First-principles data

[WF<sub>3</sub>(OH)(H<sub>2</sub>O)<sub>2</sub>] dissolved in water, spin-1 octahedral complex by B3LYP-D4/C-PCM with 12 explicit outer waters -> ⟨d(W–F)⟩ 1.992 Å, mean W–O(hydroxido) bond length 1.907 Å, average W–O<sub>w</sub> bond distance 2.185 Å, number of hydrogen bonds donated to outer-sphere water molecules 5, total number of HBs accepted from the outer solvating waters 5